DFT (PBEsol) gives NaIn3As2S2 [P-4m2] an elastic Debye temperature of 207.9 K.
DFT (PBEsol) gives YSc2Sn4 [Immm] an elastic Debye temperature of 180.7 K.
DFT (r2SCAN) gives NaAlTe2 [I-42d] an elastic Debye temperature of 150.4 K.
DFT (PBEsol) gives TiTaFeRh [F-43m] an elastic Debye temperature of 292.3 K.
SevenNet-l3i5 (machine-learned potential) predicts that In4AlAs4Sb [Imm2] has an elastic Debye temperature of 214.4 K.
PET-OMat-S (machine-learned potential) predicts that FeCu2Al4 [R-3m] (R-3m order with 50% unlike pairs) has an elastic Debye temperature of 430.0 K.
DFT (r2SCAN) gives ScZrP2 [R-3m] an elastic Debye temperature of 522.5 K.
DFT (PBEsol) gives Ti3Nb2Cr2 [C2/m] an elastic Debye temperature of 263.3 K.
DFT (PBEsol) gives AgRhSi2 [P2_1/m] an elastic Debye temperature of 267.0 K.
PET-MAD-S 1.6 (machine-learned potential) gives WAs2 [Cmc21] an elastic Debye temperature of 398.6 K.
DFT (r2SCAN) predicts that Al2S3 [I4_1md] has an elastic Debye temperature of 374.3 K.
DFT (r2SCAN) predicts that Nb3Co4Ge4 [Immm] (on the lattice of Hf3Co4Ge4) has an elastic Debye temperature of 429.3 K.
DFT-LDA gives RuSi2 [P4/mmm] an elastic Debye temperature of 565.0 K.
HSEsol gives TiCoNiCu [Pmmm] an elastic Debye temperature of 508.5 K.
DFT (PBEsol) gives InSiO3 [P-31m] an elastic Debye temperature of 477.3 K.
DFT (r2SCAN) predicts that La2PdCu [P4/mmm] has an elastic Debye temperature of 172.1 K.
DFT (PBEsol) gives Ga2SSeTe [Cm] an elastic Debye temperature of 217.4 K and a hole mass (harmonic mean over directions) of 0.588 m_e.
DFT (r2SCAN) gives AgCdPS4 [I-4] an elastic Debye temperature of 194.5 K.
DFT (r2SCAN) predicts that V4Cu [Fmmm] (at 12 GPa) has an elastic Debye temperature of 431.7 K.
DFT (PBEsol) predicts that IrB2 [Pmmn] has an elastic Debye temperature of 453.0 K.
DFT (PBEsol) predicts that AuNiS2 [P2/c] has an elastic Debye temperature of 266.1 K.
DFT (r2SCAN) gives VMoCr2C2 [Pm] an elastic Debye temperature of 693.4 K.
vdW-DF2 gives Hg2SiS4 [I-42m] an elastic Debye temperature of 177.8 K.
DFT (PBEsol) predicts that Ca3GeO5 [I4/mcm] has an elastic Debye temperature of 531.8 K.
DFT (r2SCAN) predicts that Nb8Ni3Pt [C2/m] has an elastic Debye temperature of 350.0 K.
PET-OMAD-S (machine-learned potential) gives GaAlBAs3 [Cm] an elastic Debye temperature of 394.6 K.
DFT (r2SCAN) gives Ti2InN [R-3m] an elastic Debye temperature of 487.0 K.
DFT (PBEsol) gives SnGe3Si6 [Imm2] an elastic Debye temperature of 423.4 K.
MACE-MPA-0 (machine-learned potential) gives FeCo3Ni [Pmm2] (remark: not the ground state) an elastic Debye temperature of 443.8 K.
DFT-LDA gives RbLiCdSe2 [I-4m2] an elastic Debye temperature of 196.4 K.
DFT (PBEsol) predicts that HgZnSSe [P6_3mc] has an elastic Debye temperature of 206.4 K.
MACE-MPA-0+D3(BJ) (machine-learned potential) predicts that Al6As5Sb [Pm] has an elastic Debye temperature of 338.9 K.